DFT results

Formula; Case; Method; Remark; Acid dissociation constant (pKa) at 25 °C
loss of H⁺ from HNO2 to give NO2⁻ in water; ligand, in any protonation state: nitrite; PBE0-D3(BJ)/SMD//B3LYP-D4 with no outer waters and a literature proton hydration energy; "the same calculation in ωB97M-V/SMD missed its lab check; the method's mean absolute error on like measurements is 3.8 log units"; 3.6